DFT results

Task: estimate the DFT-PBE result for the (1 0 0) surface plane of tetragonal strontium tin nitride SrSnN₂ (#129) (film thickness 8.0 Å).
Answer: mean nearest-neighbour distance 2.185 angstrom, film thickness t from the outermost nuclear positions 6.149 angstrom and minimum interatomic distance 2.016 angstrom

Q: What does DFT-PBEsol give for the (1 1 1) surface plane of δ′-Al₃Li (#221) (film thickness 4.6 Å)?
A: The mean nearest-neighbour distance is 2.813 angstrom, the film thickness t from the outermost nuclear positions is 3.024 angstrom and the minimum interatomic distance is 2.799 angstrom.